Cs2HgPdCl6 [I4/mmm], free carriers (electrons) by r2SCAN + SOC (remark: The undoped crystal's own electrons and holes change the coefficient by 10 μV/K or more up to 10¹⁸ per cm³ at 900 K, and the second set's often at heavier doping and lower temperature too. Those values hang on the gap, and on giving electrons and holes the same relaxation time. r2SCAN usually makes a gap too narrow. HSE06 gives these bands a gap of 2.15 eV) -> S at carrier concentration 1e+18 cm⁻³ and T = 600 K -677 uV/K, S at carrier concentration 1e+19 cm⁻³ and T = 600 K -479 uV/K, S at carrier concentration 1e+20 cm⁻³ and T = 600 K -285 uV/K, S at carrier concentration 1e+21 cm⁻³ and T = 600 K -112 uV/K
Ba4O3 [P-43m], positive charge carriers (holes) by HSE06 + SOC -> S at carrier concentration 1e+18 cm⁻³ and T = 900 K -55 uV/K, S at carrier concentration 1e+19 cm⁻³ and T = 900 K 43 uV/K, S at carrier concentration 1e+20 cm⁻³ and T = 900 K 275 uV/K, S at carrier concentration 1e+21 cm⁻³ and T = 900 K 129 uV/K
γ-Nb5Si3 by r²SCAN -> dω_max/dP 3.7 cm-1/GPa, mode Grüneisen parameter of the highest-frequency phonon 1.64, minimum mode Grüneisen parameter for frequencies at or above 50 cm-1 0.4, B 195 GPa
β-PbO [Pbcm], at a temperature of 300 K by r2SCAN+rVV10 -> lattice thermal conductivity along the a axis 1.4 W/m·K, LTC along the b-axis 3.4 W/m·K, lattice thermal conductivity along the c axis 6.9 W/m·K [experiment: PbO (phase not stated): thermal conductivity 2.8 W/(m K) (298 K), thermal conductivity 2.77 W/(m K) (ceramic, 311 K, not fully dense, bulk density 7.98 g/cm3, high vacuum apparatus)]